AlRuZrSc (space group P4mm, #99) / r²SCAN / nearest-neighbour bond length d(Sc–Ru): 2.78 angstrom / nearest-neighbour bond length d(Zr–Ru): 2.81 angstrom / nearest-neighbour bond length d(Sc–Al): 2.93 angstrom
Sn2InBiTe4 (space group I-4m2, #119) / r2SCAN+rVV10 / nearest-neighbour bond length d(Sn–Te): 3.15 angstrom / nearest-neighbour bond length d(Bi–Te): 3.16 angstrom / nearest-neighbour bond length d(In–Te): 3.17 angstrom
Mg2LaSr (space group P4/mmm, #123) / r²SCAN / nearest-neighbour bond length d(La–Mg): 3.45 angstrom / nearest-neighbour bond length d(Sr–Mg): 3.65 angstrom
AuSc2Ge2 (space group P4/mbm, #127) / r²SCAN / Ge–Ge nearest-neighbor distance: 2.49 angstrom / nearest-neighbour bond length d(Au–Ge): 2.65 angstrom / nearest-neighbour bond length d(Sc–Ge): 2.76 angstrom
Gd2S3-type Y2O3 / r²SCAN / nearest-neighbour bond length d(Y–O): 2.23 angstrom
TaPbSbO6 (space group P-31c, #163) / r²SCAN / nearest-neighbour bond length d(Sb–O): 1.99 angstrom / nearest-neighbour bond length d(Ta–O): 2.00 angstrom / nearest-neighbour bond length d(Pb–O): 2.58 angstrom
MgNiB4 (space group Cmmm) / r²SCAN / B–B nearest-neighbor distance: 1.70 angstrom / nearest-neighbour bond length d(Ni–B): 2.13 angstrom / nearest-neighbour bond length d(Mg–B): 2.48 angstrom
IrI3 (space group R-3, #148) / r2SCAN+rVV10 / nearest-neighbour bond length d(Ir–I): 2.67 angstrom
RhIn3 (space group Pnma) / r²SCAN / nearest-neighbour bond length d(Rh–In): 2.73 angstrom
PbAgCs2F6 (space group Fm-3m, #225) / r²SCAN / nearest-neighbour bond length d(Ag–F): 2.30 angstrom / nearest-neighbour bond length d(Pb–F): 2.31 angstrom / nearest-neighbour bond length d(Cs–F): 3.26 angstrom
FeNiMgLaO6 (space group Pc, #7) / r2SCAN+U / nearest-neighbour bond length d(Fe–O): 1.87 angstrom / nearest-neighbour bond length d(Ni–O): 1.96 angstrom / nearest-neighbour bond length d(Mg–O): 2.15 angstrom / nearest-neighbour bond length d(La–O): 2.34 angstrom
WTaK2O6 (space group Fm-3m, #225) / r2SCAN+U / nearest-neighbour bond length d(W–O): 1.96 angstrom / nearest-neighbour bond length d(Ta–O): 2.00 angstrom / nearest-neighbour bond length d(K–O): 2.80 angstrom
Cs2SrPu3O12 (space group P-1) / r2SCAN+U / nearest-neighbour bond length d(Pu–O): 1.78 angstrom / nearest-neighbour bond length d(Sr–O): 2.67 angstrom / nearest-neighbour bond length d(Cs–O): 2.93 angstrom
Rb2PBr5 (space group I4mm, #107) / r2SCAN+rVV10 / nearest-neighbour bond length d(P–Br): 2.24 angstrom / nearest-neighbour bond length d(Rb–Br): 3.57 angstrom
Pd6Ge2Si (space group P-62m, #189) / r²SCAN / nearest-neighbour bond length d(Pd–Si): 2.44 angstrom / nearest-neighbour bond length d(Pd–Ge): 2.49 angstrom
Hf4C2SbTe (space group P-6m2, #187) / r²SCAN / nearest-neighbour bond length d(Hf–C): 2.32 angstrom / nearest-neighbour bond length d(Hf–Te): 2.93 angstrom / nearest-neighbour bond length d(Hf–Sb): 2.97 angstrom